A Si dangling bond (backed by three Si, a model of the Pb1 centre) with added OH (charge 0; 0.1 Å into the amorphous Si4O5N2 from the interface; nearest its centre are O at 0.5 Å, H at 1.0 Å and Si at 1.3 Å) in a stack of Si(001) with an overlayer of Si4O5N2 was studied in PBEsol on HSE06 geometries (remark: atoms' shifts narrowly missed their lab check; one small model of the interface), where its initial-state Si 2p binding-energy shift caused by the defect (one atom 1.3 Å from the defect's centre) equals 0.42 eV, its initial-state O 1s binding-energy shift caused by the defect (one atom 2.7 Å from the defect's centre) equals 0.44 eV, its initial-state Si 2p binding-energy shift caused by the defect (one atom 2.7 Å from the defect's centre) equals -0.01 eV, its initial-state O 1s binding-energy shift caused by the defect (one atom 2.8 Å from the defect's centre) equals -0.14 eV, its initial-state O 1s binding-energy shift caused by the defect (one atom 2.9 Å from the defect's centre) equals 0.10 eV and its initial-state Si 2p binding-energy shift caused by the defect (one atom 3.0 Å from the defect's centre) equals -0.17 eV.
Within r2SCAN on r2SCAN+rVV10 geometries, the adsorbed product of the step O-H* + AlMe3 → O-AlMe2* + CH4 on amorphous Ta2O5 with 4.7 OH groups/nm² (areal coverage of 0.79 per square nanometer) (remark: one small patch, and a learned potential made the glass; the surface is metastable, as it has a lower form; the product may have lower forms) is found to have a shift of the vacuum level by the adsorbate (relative to the adsorbate-free surface) of 0.61 eV.
An O atom (bonded to 1 In, 1 Ga and 2 Zn; 3.83 Å from the defect) at interstitial H (charge -1; as H on metal; nearest metals Ga at 1.8 Å, In at 2.0 Å, Zn at 2.3 Å, Ga at 2.9 Å and In at 3.2 Å) in amorphous InGaZnO4 was studied in r2SCAN meta-GGA (remark: such values missed their lab check; a learned potential made the glass; usually not the lowest form at this charge; includes a lasting rearrangement of the glass), where its quadrupole coupling C_Q of ¹⁷O equals 1.16 MHz and its field-gradient asymmetry η equals 0.82.
the gas-phase dissociative ionization e⁻ + MeSO3H → CH3SO2⁺ + OH + 2 e⁻ (parent molecule: methanesulfonic acid) was studied in r2SCAN-D4//ωB97X-D3(BJ) (remark: not checked against measurements), where its thermochemical threshold energy at 0 K equals 12.36 eV.